Simulation summary

r²SCAN run on LuSbO4 [P2/c] (remark: doubtful) finished: harmonic average of the effective mass of holes over crystal directions = 2.757 m_0
r²SCAN+D3(BJ)-ATM run on Na6OTe2 [P-3m1] (remark: doubtful) finished: harmonic average of the effective mass of holes over crystal directions = 1.048 m_0